Computed values

neodymium monophosphide (001) surface (Fm-3m), d_slab = 5.8 Å / BLYP+U / highest spin magnetic moment among all atomic sites: 2.867 μ_B
Bi₂Ti₂Sr₂OF₂ (I4/mmm) / PBEsol+DMFT / maximum long-time d-shell magnetic moment in the paramagnetic phase: 0.313 μ_B / maximum instantaneous local moment of a d shell: 1.519 μ_B / mass enhancement m*/m: 1.420
In₆P₂As₃Sb (C2), neutral antimony-on-phosphorus antisite (site 1 of 2), 36-atom supercell, elemental reference states / MACE-MPA-0+D3(BJ) (machine-learned potential) / E_f: 0.4 eV
barium bismuth oxide (R3), germanium replacing bismuth (site 2 of 2), 1/8 substitution / DD-r²SCANH / calculated occupied-unoccupied gap: 1.857 eV / net magnetic moment of the simulation cell (spin only): 1 μ_B / highest spin magnetic moment among all atomic sites: 0.149 μ_B
GaMnMg₁₄ (P-6m2), neutral magnesium monovacancy (next to 10 Mg and 2 Mn), 48-atom supercell, elemental reference states / DFT (LDA) (remark: doubtful: it includes the strain energy of another functional's geometry) / E_f: 1.1 eV
AgAuMg₂Ba (100) surface (I4mm), d_slab = 8.9 Å / hybrid DFT (HSE06) / electronic density of states near the Fermi level (within about 0.2 eV): 0.495 states/eV per atom
Sn₂Pd₆P (P31m) / hybrid DFT (HSE06) / electronic density of states near the Fermi level (within about 0.4 eV): 0.219 states/eV per atom
SnTi₂O₆ (10-11) surface (P-31m), d_slab = 12.4 Å / SevenNet-0 (machine-learned potential) / surface energy per unit area: 0.7 J/m^2